DFT results

Calculations on AuPd₃ in I4/mmm, No. 139 with PBEsol yield a phonon contribution to the basal-plane electrical resistivity at 300 K of 9.035 μΩ-cm, a c-axis electron-phonon resistivity at 300 K of 12.66 μΩ-cm, a λe-ph of 0.238 and a mean free path of electrons at 300 K of 12.49 nm.
Calculations on CdHgZn2Se4 in P3m1 (+6.75% shear strain between [11-20] and [1-100]) with PET-OMAD-S (machine-learned potential) (remark: without LO-TO splitting) yield a highest Γ-point phonon frequency of 223 cm-1.